{"formula": "first transition state in the aqueous cleavage of the Si-Si bond of SiH3-SiH3 (a cluster model of silicon) by HF2⁻", "case": "2 further explicit waters, etchant at 1 mol/L, associative path; at this point: Si-F forms", "xc": "B3LYP-D4/C-PCM", "silicon–silicon separation along the bond to the leaving group [Å]": 2.347, "abs(ν_imag) [1/cm]": 79, "r(Si–F, forming) [Å]": 2.082, "forming bond–leaving group bond angle [°]": 85}
{"formula": "first transition state in the aqueous cleavage of the Si-Si bond of Si(OH)F-Si on an edge of a ten-atom cage cut from silicon and capped with H, as on a (100) face (a cluster model of silicon) by HF with H3O⁺", "case": "3 further explicit waters, etchant at 1 mol/L, its parts already together, associative path; at this point: Si-F forms and H transfer", "xc": "B3LYP-D4/C-PCM", "silicon–silicon separation along the bond to the leaving group [Å]": 2.344, "abs(ν_imag) [1/cm]": 200, "r(Si–F, forming) [Å]": 2.337, "forming bond–leaving group bond angle [°]": 85}
{"formula": "the third intermediate in the aqueous cleavage of the Si-Si bond of SiH2(NH2)-SiH3 (a cluster model of silicon-rich nitride) by HF2⁻", "case": "3 further explicit waters, etchant at 1 mol/L, associative path; at this point: with the bond broken and a new group on the center", "xc": "B3LYP-D4/C-PCM", "silicon–silicon separation along the bond to the leaving group [Å]": 4.732}
{"formula": "second intermediate in the aqueous cleavage of the Si-Si bond of SiF-Si at a corner of a ten-atom cage cut from silicon and capped with H, as on a (111) face (a cluster model of silicon) by water (helped by NH3)", "case": "3 further explicit waters, etchant at 1 mol/L, associative path; at this point: with the bond broken and a new group on the center", "xc": "B3LYP-D4/C-PCM", "silicon–silicon separation along the bond to the leaving group [Å]": 2.952, "new-bond length d(Si–O) [Å]": 1.675, "angle between the newly formed bond and the leaving-group bond [°]": 86}
{"formula": "second transition state in the aqueous cleavage of the Si-Si bond of SiHF-Si on an edge of a ten-atom cage cut from silicon and capped with H, as on a (100) face (a cluster model of silicon) by NH2O⁻", "case": "3 further explicit waters, etchant at 1 mol/L, associative path; at this point: Si-O forms and H transfer", "xc": "B3LYP-D4/C-PCM", "silicon–silicon separation along the bond to the leaving group [Å]": 2.433, "abs(ν_imag) [1/cm]": 588, "r(Si–O, forming) [Å]": 2.064, "forming bond–leaving group bond angle [°]": 91}